When LiNd2AgP4 (P-4m2) is calculated with DFT-PBE, the average volume per atom is 19.0 Å3/atom.
When a 2D form of lead bromide (isotropic in-plane strain of +1.2%) is calculated with PET-OMat-S (machine-learned potential), the total energy per atom referenced to zero strain is 1.000 meV/atom and the avg. in-plane σ2D (tension > 0) is 0.225 N/m.
When naquite (iron monosilicide) is calculated with vdW-DF2, the average volume per atom is 11.7 Å3/atom.
We ran MACE-MPA-0 (machine-learned potential) on Sc5GaN6 (C2/m) and found that its average volume per atom is 11.2 Å3/atom.
We ran Stillinger-Weber (force field) on CdZnSSe (R3m) and found that its average volume per atom is 23.6 Å3/atom.
We ran DFT (LDA) on cubic barium zirconate (Pm-3m) (uniaxial strain ε = +1.6% along [111]) and found that its lowest zone-center optical phonon frequency (negative if imaginary) is 90.07 cm⁻¹ and its relative permittivity εr (electronic contribution, averaged over directions) is 4.933. As measured, unstrained BaZrO3 (Pm-3m) has an electronic permittivity of 4.
We ran DFT (LDA) on CuAu-I ordered InGaAs2 (P-4m2) (remark: doubtful) and found that its VRH shear modulus G is 32.01 GPa, its polycrystalline Young's modulus (Hill) is 82.54 GPa, its elastic stiffness constant C11 is 108.7 GPa, its elastic stiffness constant C12 is 36.63 GPa, its elastic stiffness constant C13 is 49.80 GPa and its elastic stiffness constant C33 is 98.45 GPa.
We ran DFT (LDA) on KLi2BN2 (I4/mmm) (+1.5% biaxial strain in the (110) plane) and found that its average volume per atom is 11.3 Å3/atom.
We ran DFT-PBE on monoclinic tungsten diphosphide (uniaxial strain ε = +2% along [001]) and found that its electronic density of states near the Fermi level (within about 0.2 eV) is 0.273 states/eV per atom, its total energy per atom referenced to zero strain is 5.267 meV/atom and its uniaxial tensile stress (negative in compression) is 5.732 GPa.
We ran PET-OMAD-S (machine-learned potential) on ordered Ge0.75Si0.25 (C2/m) (+0.8% biaxial strain parallel to (100)) and found that its average volume per atom is 22.2 Å3/atom.
We ran DFT (LDA) on CsNa5S6 (Amm2) and found that its CBM effective mass is 0.35 m0.
We ran DFT-PBE on Hf2ZrSe6 (P-3m1) and found that its density ρ is 7.202 g/cm³, its mean nearest-neighbor separation is 2.831 angstrom, its cell parameter a is 4.649 angstrom, its c-axis lattice parameter is 11.36 angstrom and its average of the 4 shortest interatomic distances from the Se site is 2.844 angstrom.